DFT results

## CoCr2Se4 (space group C2/m), (001) surface, 16.3 Å film
HSE06 results
remark: doubtful: it includes the strain energy of another functional's geometry
E_surf: 1.27 J/m^2

## AgGaSe3Zn(0 1 0) (space group Cm), t_film = 4.0 Å
SevenNet-0 (machine-learned potential) results
E_surf: 0.18 J/m^2

## LiNa3O5W(1 1 0) (space group P-1), t_film = 8.7 Å
HSE06 results
E_surf: 0.42 J/m^2

## Hg2MgTe3(0 1 0) (space group Cc), t_film = 6.9 Å
HISS results
remark: doubtful: it includes the strain energy of another functional's geometry
E_surf: 0.28 J/m^2